Calculated properties

Fe2Co3Ge in P-3m1, (10-10) surface, ending in CoGe over FeCo and, on the other side, ending in FeCo over FeCo / DFT-r2SCAN / mean surface energy: 2.43 J/m² / mean tensile surface stress averaged over directions: 3.0 N/m
AgO3Te in P21/m, no. 11, O monovacancy, 4f site at (0.26, 0.06, 0.72) / r²SCAN with HSE06 band edges / transition level above valence band (0/-2): 1.76 eV / transition level below conduction band (0/-2): 0.93 eV
SnO(SO4) in C2/c, (100) surface, ending in O over O and SnOS, from the bulk band edges / DFT-r2SCAN / ionization potential: 8.75 eV
(110)-oriented rock-salt HK surface, terminated by HK over HK / DFT-r2SCAN / surface energy: 0.34 J/m²
double perovskite CaMoO6Sr2, O monovacancy, 4e site (0.36, 0.23, 0.05) / r²SCAN with HSE06 band edges (remark: further charges may be stable) / transition level above valence band (+2/+1): 2.65 eV / transition level below conduction band (+2/+1): 1.13 eV
(100)-oriented BaS4Tm2 surface in Pnma, no. 62, terminated by Ba over S / r²SCAN+rVV10 (remark: 4f levels left out) / tensile surface stress averaged over directions: -0.1 N/m
(0001)-oriented O3-NiO2 surface, terminated by O over Ni / r²SCAN+U+rVV10 / cleavage energy: 25.0 meV/Å² / tensile surface stress averaged over directions: 0.2 N/m
(110)-oriented F2O9Pb2Ti4 surface in C2/m, no. 12, terminated by Pb over O / DFT-r2SCAN / outer atoms move out from slab middle (Pb): -0.27 Å
PrAl3(BO3)4 in C2/c, (001) surface, ending in O over O and Al, from the bulk band edges / DFT-HSE06 (remark: 4f levels left out) / electron affinity: 1.84 eV
(010)-oriented Ge2O7S surface in Pmn21, no. 31, terminated by O (out of 3 O) over S, 2 O (out of 3 O) and O, from the bulk band edges / r²SCAN+rVV10 / electron affinity: 5.40 eV
AlGa2Sb3 in I-4m2, no. 119, Sb-on-Ga antisite defect / r²SCAN+rVV10 with HSE06 band edges / unpaired electrons (charge +2): 0.00 / unpaired electrons (charge +1): 1 / unpaired electrons (charge 0): 0.00 / unpaired electrons (charge -1): 1
4H-SiC in P63mc, As on Si's site next to Si on C's site / DFT-r2SCAN (remark: As_Si–Si_C(+1) can rearrange into a lower defect; As_Si–Si_C can rearrange into a lower defect) / lowest energy found relative to the nearest pair (charge +1, 3.61 Å apart): 0.68 eV